Computed values

O3-type NaCrS2 (R-3m)
functional: r²SCAN+rVV10
ΔHf: -1.28 eV/atom

monoclinic zirconium titanium telluride (ZrTiTe4) (P2/m, #10)
functional: r2SCAN
ΔHf: -0.93 eV/atom

monoclinic cadmium iron fluoride (CdFeF4) (P2/c, #13)
functional: r²SCAN+U
ΔHf: -2.49 eV/atom

cubic manganese molybdenum oxide (Mn2MoO4) (Fd-3m, #227)
functional: r2SCAN
ΔHf: -1.83 eV/atom

monoclinic copper manganese fluoride (CuMnF4) (C2/m, #12)
functional: PBE
ΔHf: -1.96 eV/atom

tetragonal lithium silver copper selenide (LiAgCu2Se2) (P4/nmm, #129)
functional: PBEsol
ΔHf: -0.35 eV/atom

Co2FeS4 (Fd-3m)
functional: PBE
ΔHf: -0.43 eV/atom

orthorhombic sodium ruthenium oxide (NaRuO3) (Pnma, #62)
functional: r2SCAN
ΔHf: -1.38 eV/atom

triclinic La2O5Te (P-1, #2)
functional: PBE
ΔHf: -2.57 eV/atom

orthorhombic strontium yttrium iron oxide (Sr3YFe4O12) (Amm2, #38)
functional: r²SCAN+U
ΔHf: -2.31 eV/atom

orthorhombic intermetallic EuIrAl2 (Cmcm, #63)
functional: r2SCAN
ΔHf: -0.78 eV/atom

2H-WTe2
functional: r²SCAN+rVV10
ΔHf: -0.07 eV/atom
expt.: WTe2 (Pmn21): formation enthalpy -38 kJ/mol (single crystal, 298.15 K, fluorine combustion calorimetry)